{"formula": "parallel bilayer of H-WTe2 midway between AbA BcB and AbA CaC stacking", "case": "stacking notation starts at the bottom, capitals mark anions", "xc": "HSE06-D3(BJ) on r²SCAN+rVV10 geometries", "remark": "not checked against measurements; sensitive to the layer spacing, which this method didn't relax", "total energy relative to the AbA BcB configuration [meV per unit cell]": 42.31}
{"formula": "a bilayer of H-WSTe (Te-W-S from the bottom) on H-WSTe (S-W-Te from the bottom) in AbA AbA stacking", "case": "sites lettered from the bottom, anions in capitals", "xc": "DFT (LDA)", "remark": "not checked against measurements", "total energy relative to the AbA BcB configuration [meV per unit cell]": 61.83, "vdW gap d_vdW (atomic plane to atomic plane) [Å]": 4.214}
{"formula": "WSSe homobilayer with atomic sequence S-W-Se-Se-W-S from the bottom, stacked midway between AbA BcB and AbA CaC", "case": "+2% in-plane biaxial strain, sites labeled bottom to top, uppercase for anions and lowercase for cations", "xc": "r²SCAN+rVV10", "remark": "not checked against measurements", "total energy relative to the AbA BcB configuration [meV per unit cell]": 13.89, "vdW gap d_vdW (atomic plane to atomic plane) [Å]": 3.410}